With r²SCAN+rVV10, we obtain for a HfSSe (S-Hf-Se from the bottom) on SnS<sub>2</sub> bilayer in AbC AbC stacking (site letters run upward, cations lowercase and anions uppercase, layers constrained to equal in-plane lattice constants) (remark: not checked against measurements) a d<sub>int</sub> (distance between the layers' facing atomic planes) of 3.040 Å, an electrostatic potential step Δφ across the slab (vacuum above minus below) of -3.0 mV, an ω<sub>shear</sub> (rigid layers) of 16.7 cm^-1, an out-of-plane rigid-layer mode frequency of 30.8 cm^-1 and a sheet density of electrons donated by the lower layer to the upper layer of -1.59 ×10¹² cm⁻².

With rev-vdW-DF2, we obtain for a stack of two α-In<sub>2</sub>Se<sub>3</sub>-type In<sub>2</sub>S<sub>3</sub> quintuple layers in the AcBbA BcCaB configuration with their tetrahedrally coordinated sides toward the van der Waals gap (compressed along the stacking direction at 1 GPa, stacking written bottom first, anions in caps) (remark: not checked against measurements; a layer's own planes slip at some shifts, so it may keep its form only by symmetry) a d<sub>int</sub> (distance between the layers' facing atomic planes) of 2.784 Å, an electrostatic potential step Δφ across the slab (vacuum above minus below) of 13.1 mV, an ω<sub>shear</sub> (rigid layers) of 18.5 cm^-1, an out-of-plane rigid-layer mode frequency of 32.1 cm^-1 and a change in average atomic-site electrostatic potential from the bottom layer to the top layer of 13.1 mV.

Calculations on a SnSSe (S-Sn-Se from the bottom) on SnSe<sub>2</sub> bilayer in AbC AbC stacking (site letters run upward, cations lowercase and anions uppercase, layers constrained to equal in-plane lattice constants) with r²SCAN+rVV10 (remark: not checked against measurements) yield a d<sub>int</sub> (distance between the layers' facing atomic planes) of 3.045 Å, an electrostatic potential step Δφ across the slab (vacuum above minus below) of 210.9 mV, an ω<sub>shear</sub> (rigid layers) of 17.5 cm^-1, an out-of-plane rigid-layer mode frequency of 26.9 cm^-1 and a sheet density of electrons donated by the lower layer to the upper layer of 3.00 ×10¹² cm⁻².

With rev-vdW-DF2, we obtain for a bilayer of GaSe-type Ga2SSe (Se-Ga-Ga-S from the bottom) on GaS in AbbA BccB stacking (sites lettered from the bottom, anions in capitals, strained to a common lattice) (remark: not checked against measurements; sensitive to the choice of valence shells) a d<sub>int</sub> (distance between the layers' facing atomic planes) of 3.215 Å.

With optB86b-vdW, we obtain for a bilayer of ZrSSe (S-Zr-Se from the bottom) in AbC AcB stacking (stacking listed bottom to top, anions in uppercase) (remark: not checked against measurements; sensitive to the choice of valence shells) a d<sub>int</sub> (distance between the layers' facing atomic planes) of 3.045 Å.

Calculations on a bilayer of GaSe-type GaInSe2 (Se-Ga-In-Se from the bottom) in AbbA BccB stacking (stacking listed bottom to top, anions in uppercase) with optB86b-vdW (remark: not checked against measurements; sensitive to the choice of valence shells) yield a d<sub>int</sub> (distance between the layers' facing atomic planes) of 3.100 Å.

With LDA, we obtain for a bilayer of H-MoSTe (Te-Mo-S from the bottom) on H-MoSTe (S-Mo-Te from the bottom) in AbA BcB stacking (stacking listed bottom to top, anions in uppercase) (remark: not checked against measurements) a d<sub>int</sub> (distance between the layers' facing atomic planes) of 3.523 Å, an electrostatic potential step Δφ across the slab (vacuum above minus below) of -24.3 mV, an ω<sub>shear</sub> (rigid layers) of 17.4 cm^-1, an out-of-plane rigid-layer mode frequency of 27.1 cm^-1, a VB1–VB2 splitting at K of 46 meV and a change in average atomic-site electrostatic potential from the bottom layer to the top layer of -17.7 mV.

Calculations on a two-layer GeI<sub>2</sub> slab with parallel orientation and AbC-AbC stacking order (stacking listed bottom to top, anions in uppercase) with optB86b-vdW (remark: not checked against measurements; sensitive to the choice of valence shells) yield a d<sub>int</sub> (distance between the layers' facing atomic planes) of 3.358 Å.

With r²SCAN+rVV10, we obtain for an antiparallel bilayer of GaSe-type AlSe on GaSe in AbbA BaaB stacking (site letters run upward, cations lowercase and anions uppercase, layers constrained to equal in-plane lattice constants) (remark: not checked against measurements) a d<sub>int</sub> (distance between the layers' facing atomic planes) of 3.358 Å, an electrostatic potential step Δφ across the slab (vacuum above minus below) of 27.5 mV, an ω<sub>shear</sub> (rigid layers) of 13.4 cm^-1, an out-of-plane rigid-layer mode frequency of 27.2 cm^-1 and a sheet density of electrons donated by the lower layer to the upper layer of -0.65 ×10¹² cm⁻².

Calculations on a bilayer of GaSe-type GaInS2 (S-Ga-In-S from the bottom) in AbbA CbbC stacking (stacking listed bottom to top, anions in uppercase) with r²SCAN+rVV10 yield a d<sub>int</sub> (distance between the layers' facing atomic planes) of 3.088 Å, an ω<sub>shear</sub> (rigid layers) of 15.1 cm^-1 and an out-of-plane rigid-layer mode frequency of 26.7 cm^-1.

With r²SCAN+rVV10, we obtain for parallel-stacked bilayer GaS in the AbbA BccB configuration (compressed along the stacking direction at 8 GPa, stacking written bottom first, anions in caps) (remark: not checked against measurements) a d<sub>int</sub> (distance between the layers' facing atomic planes) of 2.570 Å, an electrostatic potential step Δφ across the slab (vacuum above minus below) of -37.2 mV, an ω<sub>shear</sub> (rigid layers) of 36.5 cm^-1, an out-of-plane rigid-layer mode frequency of 67.0 cm^-1, a change in average atomic-site electrostatic potential from the bottom layer to the top layer of -36.2 mV and a sheet density of electrons donated by the lower layer to the upper layer of 2.23 ×10¹² cm⁻².

With LDA, we obtain for a bilayer of α-In2Se3-type Ga2Te3 (fourfold side up) on α-In2Se3-type Ga2Te3 (fourfold side down) midway between AbBcA BcAaB and AbBcA CaBbC stacking (stacking listed bottom to top, anions in uppercase) (remark: not checked against measurements; rough, as the gap is nearly or fully closed; a layer's own planes slip at some shifts, so it may keep its form only by symmetry) a d<sub>int</sub> (distance between the layers' facing atomic planes) of 2.663 Å.